Computed values

reaction CrOF⁺(g) → CrO⁺(g) + F(g) by ωB97M-V//ωB97X-D3(BJ) (remark: not checked against measurements) => D(0 K) 4.22 eV
gas-phase dissociation SiMe2Br⁺ → SiMeBr⁺ + CH3 by ωB97M-V//ωB97X-D3(BJ) (remark: not checked against measurements) => D(0 K) 4.21 eV
gas-phase dissociation Et2S2⁺ → CH3CH2S⁺ (rearranged) + CH3CH2S, parent molecule: diethyl disulfide by ωB97M-V//ωB97X-D3(BJ) (remark: not checked against measurements) => D(0 K) 2.08 eV
reaction InH₂(NiPr₂)⁺(g) → InH(NiPr₂)(g) + H⁺(g) by ωB97M-V//ωB97X-D3(BJ) (remark: not checked against measurements) => D(0 K) 9.54 eV
dissociation of SiF₃(OH)⁺ into SiF₃ and OH⁺ in the gas phase by ωB97M-V//ωB97X-D3(BJ) (remark: not checked against measurements) => D(0 K) 6.19 eV
gas-phase fragmentation of the loose ion–neutral complex CHF₂Br⁻ to F⁻ + CHFBr by ωB97M-V//ωB97X-D3(BJ) (remark: not checked against measurements) => D(0 K) 2.53 eV
reaction OsOF⁺(g) → OsF⁺(g) + O(g) by ωB97M-V//ωB97X-D3(BJ) (remark: not checked against measurements; a ground state's spin is unsure; spin-contaminated) => D(0 K) 5.19 eV
the gas-phase dissociation AlCl(NMe2)⁺ → Al(NMe2)⁺ + Cl by ωB97M-V//ωB97X-D3(BJ) (remark: not checked against measurements) => D(0 K) 3.91 eV
F atom loss from gas-phase SnOF₂⁻ to give SnOF⁻ by ωB97M-V//ωB97X-D3(BJ) (remark: not checked against measurements) => D(0 K) 3.73 eV
reaction SiCl₂(SH)⁺(g) → SiCl(SH)(g) + Cl⁺(g) by ωB97M-V//ωB97X-D3(BJ) (remark: not checked against measurements) => D(0 K) 8.40 eV
reaction RuI(CO)⁺(g) → Ru(CO)(g) + I⁺(g) by ωB97M-V//ωB97X-D3(BJ) (remark: not checked against measurements; includes a large, rough spin-orbit shift) => D(0 K) 4.60 eV
gas-phase dissociation ZnEtPh⁻ → ZnEt + Ph⁻ by ωB97M-V//ωB97X-D3(BJ) (remark: not checked against measurements; the ion is at best metastable) => D(0 K) 2.12 eV